## clean (100) face of silicon with p(2×2)-ordered buckled dimers, band of the antisymmetric C-H stretch of CH3 bonded to Si (6 modes per cell) at the reacting site after the step SiMe3Cl → SiMe3* + Cl*, 1.2 nm² cell
r2SCAN+rVV10 results
remark: the product may have lower forms
intensity-weighted ⟨ν̃_harm⟩: 3088 1/cm
Morse-corrected vibrational frequency: 2960 1/cm
harmonic frequency of the deuterated isotopologue (D replacing H): 2284 1/cm

## hexafluorobutadiene adsorbed on fluorinated monoclinic HfO2(-111), with 18.3 F per nm², coverage 0.76 per nm², intact
rev-vdW-DF2//r2SCAN+rVV10 results
remark: not checked against measurements; the surface is metastable, as it has a lower form
Ead (negative values indicate attraction to the surface): -0.40 eV

## amorphous SiO2 with 4.1 OH/nm², reaction O-[C3H9Si]* + InCp → O-In* + [C3H9Si]C5H5 (InCp = (cyclopentadienyl)indium) at a full inhibitor layer of (dimethylamino)trimethylsilane (bound by SiMe3(NMe2) + H* → SiC3H9* + C2H7N; 2.8 per nm²), 1.45 nm² cell, gas at 10 Pa
transition-state theory on optB88-vdW//r2SCAN+rVV10 results
remark: not checked against measurements; one patch of a glass that a learned potential made; the slab has a lower form; with estimated vibrations
log10(r_net / s⁻¹) per site at 150 °C, competing reactions neglected: -21.1
log10(r_net / s⁻¹) per site at 250 °C, competing reactions neglected: -16.9
log10(r_net / s⁻¹) per site at 350 °C, competing reactions neglected: -14.0

## gas-phase dissociation HfCl2(OEt)⁺ → HfCl2⁺ + OEt
ωB97M-V//ωB97X-D3(BJ) results
remark: not checked against measurements; a structure keeps a stray imaginary mode
dissociation energy D_0: 5.71 eV

## bare Mo(110) surface, C atom (bonded to 3 H and N; one of 8 alike) of intact adsorbed Hf(NMe2)4, coverage 0.89 per nm²
r2SCAN ΔSCF on r2SCAN+rVV10 geometries results
remark: not checked against measurements
initial-state contribution to the C 1s core-level shift relative to C bonded to 3 H and N in gas-phase Hf(NMe2)4, with the work function of the adsorbate-free surface added: 1.76 eV

## a-InGaZnO4 model prepared by cooling at 270 K/ps, Ga atom (bonded to 4 O; 3.52 Å from the defect) at interstitial H (charge -1; as a hydroxyl; nearest metals Zn at 2.4 Å, Ga at 2.4 Å, Ga at 2.5 Å, In at 2.7 Å and Zn at 2.7 Å)
r²SCAN results
remark: such values missed their lab check; a learned potential made the glass; the structure isn't a minimum in HSE06; it may ionize in a larger cell; metals trap two of the electrons, and in HSE06 such forms are almost never as stable as charge +1
quadrupole interaction constant C_Q of the ⁷¹Ga nucleus: 9.8 MHz
electric field gradient asymmetry parameter: 0.47

## product complex of the gas-phase ligand exchange Rh(hfac)(CO)2 + AlH3 → RhH(CO)2 + AlH2(hfac), singlet; hfac: hexafluoroacetylacetonate
ωB97X-D3(BJ) results
distance between the Al and O atoms that become bonded in the reaction: 1.88 angstrom
MBO of the Al–O bond that forms in the reaction: 1.30

## reaction O2* → 2 O* on Sc/Si-terminated ScSi(010) (axes c < a < b)
harmonic transition-state theory on rev-vdW-DF2 results
remark: this method missed its lab check on barriers; the program warned about an electronic state; it probably has a faster way to split
log₁₀ of the forward rate constant kf (s⁻¹) at 200 °C: 10.5
log₁₀ of the forward rate constant kf (s⁻¹) at 300 °C: 10.9
log₁₀ of the forward rate constant kf (s⁻¹) at 400 °C: 11.3
log10 of the backward rate constant in site⁻¹ s⁻¹ at 300 °C and unit coverages: -23.5
log10 of the reaction probability per incident gas molecule at 300 °C: 0.0

## substitutional W on an In site near the amorphous HfO2/amorphous In3GaZn2O8 interface, 1.3 Å into the amorphous In3GaZn2O8 from interface 1
HSE06 results
remark: one site in one model; one charge is only metastable; the glass itself may hold the carrier; includes a wider rearrangement of the stack; this method missed its lab check
(+3/+2) charge transition level above the VBM of amorphous In3GaZn2O8: 2.49 eV
(+3/+1) charge transition level above the VBM of amorphous In3GaZn2O8: 2.41 eV
(+2/+1) charge transition level above the VBM of amorphous In3GaZn2O8: 2.33 eV
(+1/0) charge transition level above the VBM of amorphous In3GaZn2O8: 2.70 eV

## rock-salt MgO supercell with 1 of its 16 Mg atoms replaced by Ba, stress-free, space group Im-3m
r2SCAN+rVV10 results
remark: not checked against measurements
calculated E_gap: 4.70 eV

## aqueous [Al(C6H5O3)(H2O)4]²⁺, octahedral, singlet, ligand bound by 1 carbonyl O and 1 phenolic O; ligand, in any protonation state: maltolate
B3LYP-D4/C-PCM with no outer waters results
largest harmonic wavenumber: 3806 1/cm

## a-In–Ga–Zn–O with cation ratio In:Ga:Zn = 4:1:1, O atom (bonded to 3 In at 2.04 to 2.15 Å), defect-free, quenched sample 1
LAK on r2SCAN geometries results
remark: such values missed their lab check; a learned potential made the glass
¹⁷O quadrupolar coupling constant C_Q: 4.99 MHz

## the reaction Ti(N(CH3)2)* → Ti(CH3NCH2)* + H* on Si-terminated C49-TiSi2(021) (axes a < c < b)
harmonic transition-state theory on optB88-vdW//rev-vdW-DF2 results
remark: the same calculation in rev-vdW-DF2 missed its lab check on barriers; the barrier may be too low, as DFT didn't follow the whole path
log₁₀ of the forward rate constant kf (s⁻¹) at 200 °C: 2.6
log₁₀ of the forward rate constant kf (s⁻¹) at 300 °C: 4.3
log₁₀ of the forward rate constant kf (s⁻¹) at 400 °C: 5.5
log10 of the backward rate constant in site⁻¹ s⁻¹ at 300 °C and unit coverages: 6.4

## gaseous Se(SH), name: (sulfanyl)selenium
ωB97M-V//ωB97X-D3(BJ) results
energy of the optimised anion relative to the vertically formed anion: -0.13 eV

## non-crystalline Ga2O3, Ga atom (neighbours O at 1.88, 1.91, 1.94, 1.95 and 1.96 Å; nearest metal Ga at 2.83 Å; 2.47 Å from the defect) at interstitial H (charge +1; as a hydroxyl; nearest metals Ga at 2.4 Å, Ga at 2.5 Å, Ga at 3.0 Å, Ga at 3.3 Å and Ga at 3.4 Å)
HSE06 ΔSCF on r2SCAN geometries results
remark: not checked against measurements; a learned potential made the glass; without the cell's charged background, about 0.2 eV higher per unit of positive charge
core-electron binding energy shift ΔCEBE of Ga 2p from the Ga mean in the defect-free film: 0.39 eV

## 4H-SiC (P63mc) with Al on 2.78% of the Si sites (1.3×10²¹ cm⁻³), periodic array of neutral dopants, site beside 4 C (hexagonal), at the undoped r2SCAN lattice, site symmetry 3m, no spin-orbit coupling
r²SCAN results
remark: not checked against measurements; another form is close in energy, and other methods may prefer it
band velocity at EF normalised to the undoped value after correction for band folding by the dopant array: 0.91
spectral weight retained by the unfolded band at EF: 79 %
Al character of the band at the Fermi surface: 3.4 %
band weight on replaced host atom (undoped, at FS): 0.7 %

## reaction Ni(tmeda)* → Ni(CH3N(CH3)CH2CHN(CH3)CH3)* + H* on Al/Ni-terminated NiAl(110), tmeda: tetramethylethylenediamine
r2SCAN+rVV10//rev-vdW-DF2 results
remark: this method puts whole depositions too far uphill
reaction energy relative to isolated adsorbed species, without coadsorbate interactions: 0.28 eV

## Ni3Ti-type ZrPt3, r2SCAN structure
r2SCAN + Boltzmann transport with a constant mean free path results
remark: this method missed its lab check; the bands' parts of the mean Hall coefficient nearly cancel, so unequal scattering could change even its sign; so anisotropic that a polycrystal's value can lie far from the mean
nH(295 K) from the magnitude of the mean Hall coefficient: 1.38 ×10²² cm⁻³
Hall mobility μH at 295 K per nanometer of mean free path: 0.745 cm²/(V s)

## wurtzite zinc monoxide, migration of the beryllium interstitial, path: the lowest for long-range travel within one plane, charge +2
r²SCAN results
remark: not checked against measurements
diffusion barrier: 0.73 eV
activation volume for migration (positive when the barrier increases with pressure): -2.7 Å³
rate of change of the diffusion barrier with equibiaxial tensile strain in the (001) plane: -12 meV/%
(∂Em/∂ε)_min over orientations, uniaxial stress along [100], tension positive: -26 meV/%
upper limit over orientations of the slope of hopping barrier versus tensile strain, uniaxial loading along [100]: 8 meV/%

## wurtzite AlN (P63mc), vacancy of Al, net spin 1 μB at charge -2 and 0 μB at charge -3, in a metastable form at charge -2
HSE06 + one-dimensional multiphonon theory results
remark: the carrier changes its orbital on the way; from an extrapolated curve; other routes probably dominate; such values missed their lab check badly, and real capture can be far faster
hole trapping cross-section at 300 K, direct multiphonon mechanism, trap charge -3 before capture: 4.4e-23 cm²
hole trapping cross-section at 150 K, direct multiphonon mechanism, trap charge -3 before capture: 3e-23 cm²
hole trapping cross-section at 450 K, direct multiphonon mechanism, trap charge -3 before capture: 1.6e-22 cm²
hole capture coefficient Cp at 300 K by direct multiphonon capture, initial charge state -3: 4e-16 cm³/s
Ea of the hole-capture cross-section σp(T) around 300 K (initial charge state q = -3): 0.05 eV

## trinickel phosphide (I-4), r2SCAN structure
r²SCAN results
G/A (ballistic) across (001): 0.601 ×10¹⁵ S/m²
G/A (ballistic) across (100): 0.346 ×10¹⁵ S/m²
G/A (ballistic) across (110): 0.343 ×10¹⁵ S/m²
G/A (ballistic) across (101): 0.570 ×10¹⁵ S/m²
G/A (ballistic) across (111): 0.543 ×10¹⁵ S/m²

## gas-phase TS for protolytic formation of SiHCl2NHN(CH3)2 from SiH2Cl2 and (CH3)2NNH2 with release of H2, singlet path
ωB97X-D3(BJ) results
imag. freq. (abs. value): 1512 1/cm
r_Si–H (extra reactant–reactant bond): 1.85 angstrom
Mayer bond order of the extra silicon–hydrogen bond connecting the two reactant fragments: 0.20
Hirshfeld charge of the first reactant fragment: -0.19 e

## missing O atom with H added, near the boundary of amorphous SiO2 on amorphous InGaZnO4, 1.6 Å into the amorphous SiO2 from interface 1
HISS results
remark: one site in one model; shallow levels aren't counted; the passivant doesn't stay bonded at the defect
stable charge state at the VBM of amorphous InGaZnO4: 3 e
q(EF = E_CBM), a-InGaZnO4: 1 e

## Zr5Sb3P (P63/mcm), r2SCAN structure
LAK results
G/A (ballistic) across (0001): 0.441 ×10¹⁵ S/m²
G/A (ballistic) across (10-10): 0.335 ×10¹⁵ S/m²
G/A (ballistic) across (11-20): 0.337 ×10¹⁵ S/m²
G/A (ballistic) across (10-11): 0.407 ×10¹⁵ S/m²